At the RPBE//rev-vdW-DF2 level, the reaction Ti(N(CH3)2)2* → Ti(N(CH3)2)* + N(CH3)2* on Si/Ti-terminated Ti5Si3(0001) (remark: this method puts whole depositions too far uphill; its magnetic state may differ from rev-vdW-DF2's; the program warned about an electronic state) shows a reaction energy (each species adsorbed separately) of 0.17 eV.
According to LAK on r2SCAN geometries, a Ga atom (bonded to 4 O; 3.09 Å from the defect) at interstitial H (charge -1; as H on metal; nearest metals Zn at 1.7 Å, Ga at 1.7 Å, Ga at 3.1 Å, In at 3.4 Å and In at 3.4 Å) in amorphous form of InGaZnO4 (remark: such values missed their lab check; a learned potential made the glass; usually not the lowest form at this charge; includes a lasting rearrangement of the glass) has a quadrupole coupling C_Q of ⁷¹Ga of -15.6 MHz.
At the r2SCAN+rVV10//rev-vdW-DF2 level, MoH(NH3)Cp2 adsorbed on Mo/N-terminated β-Mo2N(001) (remark: the same calculation in rev-vdW-DF2 missed its lab check) shows a formation energy (against Mo(s), CH4(g), NH3(g) and H2(g)) of 8.86 eV.
At the r2SCAN-D4//ωB97X-D3(BJ) level, the gas-phase dissociative ionization e⁻ + MoCl3(NEtMe) → MoCl3 + NEtMe⁺ (rearranged) + 2 e⁻ (remark: not checked against measurements) shows a thermochemical threshold energy at 0 K of 8.24 eV.
At the r2SCAN+rVV10 level, antipolar Hf0.5Zr0.5O2, orthorhombic, SG 61 (Pbca) (cell and ions relaxed to zero stress, single Hf16Zr16O64 SQS cell) shows a calculated band gap of 4.5 eV.
At the rev-vdW-DF2//r2SCAN+rVV10 level, the reaction [C2H3O2]* + CoCp2 → C5H5* + [C2H3O2]Co(C5H5) (CoCp2 = bis(cyclopentadienyl)cobalt) at a full inhibitor layer of acetic acid (bound by AcOH + OH* → C2H3O2* + H2O; 3.4 per nm²) on amorphous SiO2 with 4.1×10¹⁴ OH/cm² (simulation cell cross-section 1.45 nm²) (remark: not checked against measurements; a higher saddle may lie on the way; from a constrained structure, not a true saddle; one patch of a glass that a learned potential made; the slab has a lower form) shows a transition-state energy (relative to the separated reactants) of 1.04 eV and an activation barrier (from the adsorbed state) of 1.58 eV.
At the DFT (r2SCAN) level, the H_i-V_O associate in m-zirconium(IV) oxide (lowest-energy configuration for each charge state) (remark: one charge would lose its carrier to a band; not checked against measurements) shows a transition level above valence band (-1/-2) of 4.23 eV, a pressure coefficient of the transition level's height above the valence band (-1/-2) of 10 meV/GPa and a pressure coefficient of the transition level's depth below the conduction band (-1/-2) of -9 meV/GPa.
According to optB88-vdW on rev-vdW-DF2 geometries, an ordered monolayer of the alkyne C8H6 (R-C≡CH → RCC* + ½ H2, R = phenyl) on unmodified ruthenium (0001) (molecular coverage 3.97 nm⁻², 2 per periodic cell) (remark: not checked against measurements) has a reaction energy per molecule (from the uncoated surface and the gas, negative if favourable) of -2.78 eV.